Computed values

Calculations on an ordered monolayer of the carboxylic acid C9H18O2 (R-COOH → RCOO* + ½ H2, R = octyl) on bare WC(0001), ending in W with rev-vdW-DF2 (remark: this kind of calculation missed its lab check; at one density or more, a carboxylate has bent over, and binds through its carbon too) yield a SAM packing density with the lowest energy per adsorbate (3.9 vs 4.55 vs 5.47) of 5.47 molecules/nm².
With rev-vdW-DF2, we obtain for an ordered monolayer of the sulfonic acid C4H10O3S (R-SO3H → RSO3* + ½ H2, R = butyl) on pristine Cu(100) (remark: this kind of calculation missed its lab check) a SAM packing density with the lowest energy per adsorbate (3.94 vs 4.51 vs 5.26) of 4.51 molecules/nm².
With optB88-vdW on rev-vdW-DF2 geometries, we obtain for an ordered monolayer of the alkyne C14H26 (R-C≡CH → RCC* + ½ H2, R = dodecyl) on pristine Ag(111) (remark: this kind of calculation missed its lab check) a SAM packing density with the lowest energy per adsorbate (3.97 vs 4.63 vs 5.56) of 4.63 molecules/nm².
With optB88-vdW on rev-vdW-DF2 geometries, we obtain for an ordered monolayer of the phosphonic acid C2H7O3P (R-PO(OH)2 → RPO3H* + ½ H2, R = ethyl) on pristine Pt(111) (remark: this kind of calculation missed its lab check; at one density or more, includes a rearrangement of the surface) a SAM packing density with the lowest energy per adsorbate (3.75 vs 4.28 vs 5) of 3.75 molecules/nm².
Calculations on an ordered monolayer of the carboxylic acid C13H10O2 (R-COOH → RCOO* + H*, R = biphenyl-4-yl, H* on a surface anion) on bare monoclinic HfO2(001) with BEEF-vdW on rev-vdW-DF2 geometries (remark: this kind of calculation missed its lab check; at one density or more, includes a rearrangement of the surface) yield a packing density with the lower energy per molecule (2.53 vs. 3.79) of 2.53 molecules/nm².
With r²SCAN+rVV10 on rev-vdW-DF2 geometries, we obtain for an ordered monolayer of the phosphonic acid C11H25O3P (R-PO(OH)2 → RPO3H* + ½ H2, R = undecyl) on pristine Ta(110) (remark: this kind of calculation missed its lab check) a SAM packing density with the lowest energy per adsorbate (3.72 vs 4.35 vs 5.21) of 3.72 molecules/nm².
Calculations on an ordered monolayer of the carboxylic acid C7H6O2 (R-COOH → RCOO* + ½ H2, R = phenyl) on bare NiAl(110) with optB88-vdW on rev-vdW-DF2 geometries (remark: this kind of calculation missed its lab check) yield a packing density with the lower energy per molecule (3.46 vs. 4.33) of 4.33 molecules/nm².
With optB88-vdW on rev-vdW-DF2 geometries, we obtain for an ordered monolayer of the carboxylic acid C7H5F9O2 (R-COOH → RCOO* + H*, R = 1H,1H,2H,2H-perfluorohexyl, H* on a surface anion) on clean wurtzite ZnO(10-10) (remark: this kind of calculation missed its lab check) a SAM packing density with the lowest energy per adsorbate (1.99 vs 2.39 vs 2.98) of 1.99 molecules/nm².